Simulation summary

| compound | space group | functional | mass per unit volume [g/cc] | decomposition energy ΔEd (compound minus competing phases) [meV/atom] | atomization energy per atom [eV per atom] |
|---|---|---|---|---|---|
| monoclinic KNiMoO4F | C2/c, No. 15 | r2SCAN meta-GGA | 3.99 | 10 | 5.06 |